| crystal | system | method | remark | activation energy from the adsorbed state [eV] | TS energy relative to separated reactants [eV] |
|---|---|---|---|---|---|
| methylated amorphous SiO2 (a model of SiOCH), with 2.8 Si-CH3 and 1.4 OH per nm² | reaction O-H* + RuCpEt(CO)2 → O-Ru(C5H5)(CO)2* + C2H6 (RuCpEt(CO)2 = dicarbonyl(cyclopentadienyl)(ethyl)ruthenium), 1.45 nm² cell | rev-vdW-DF2//r2SCAN+rVV10 | r2SCAN+rVV10 missed its lab check on barriers; a lower path may exist; one patch of a glass that a learned potential made; the slab may have a lower form | 1.54 | 0.84 |